Simulation summary

tetragonal Sr$_2$CrO$_3$Br (P4/nmm) was studied in r2SCAN+U+rVV10, where its hole mass (in the ab plane) equals 2.5 m_e. Within r2SCAN+rVV10, orthorhombic C$_3$H$_4$BrN$_3$O$_3$Pb (Pna2$_1$) is found to have a field gradient Vzz (Pb) of -6.99 ×10²¹ V/m², a field gradient's asymmetry (Pb) of 0.72, a field gradient Vzz (Br) of 8.64 ×10²¹ V/m², a field gradient's asymmetry (Br) of 0.82, a quadrupole coupling size (Br) of 64.5 MHz and a highest NQR line (Br) of 35.7 MHz. monoclinic C$_{13}$H$_{22}$O$_2$ (P2$_1$) was studied in r2SCAN+rVV10 shifted to the HSE06 gap, where its refractive index at long wavelengths equals 1.62, its electronic permittivity equals 2.62, its refractive index at 589 nm equals 1.63, its birefringence at long wavelengths equals 0.058, its birefringence at 589 nm equals 0.064 and its Abbe number equals 58. triclinic C$_{12}$H$_{22}$N$_4$O$_{10}$ (P$\bar{1}$) was studied in r2SCAN+rVV10 shifted to the HSE06 gap, where its refractive index at 589 nm (at 19° from b) equals 1.54, its refractive index at 589 nm (nearly perpendicular to the bc plane) equals 1.63 and its refractive index at 589 nm (at 20° from c) equals 1.70. tetragonal Y$_2$Pd$_4$Pt$_2$B (I4/mmm) was studied in r²SCAN, where its plasma frequency equals 3.24 eV, its rms Fermi velocity equals 3.70 ×10⁵ m/s, its resistivity times mean free path equals 19.7 ×10⁻¹⁶ Ω m², its lowest plasma frequency equals 2.75 eV, its highest plasma frequency equals 3.46 eV and its resistivity times mean free path along best axis equals 17.4 ×10⁻¹⁶ Ω m². Within r²SCAN, monoclinic AgHg$_2$TcF$_6$ (P2/m) is found to have a states at Fermi level with spin-orbit coupling of 0.14 per eV per atom. V2IrC (R3m) was studied in r²SCAN, where its permittivity at 633 nm (ε1) equals -6.1 and its permittivity at 633 nm (ε2) equals 40. Within r2SCAN+rVV10, orthorhombic GeAs$_2$Te$_4$ (Pnma) is found to have an electrons per atom (filled shells, As 4p) of 3.0, a band centre from the valence band top (filled shells, As 4p) of -4.02 eV, an electrons per atom (filled shells, Te 5s) of 1.9, a band centre from the valence band top (filled shells, Te 5s) of -11.05 eV, an electrons per atom (filled shells, Te 5p) of 4.1 and a band centre from the valence band top (filled shells, Te 5p) of -2.69 eV.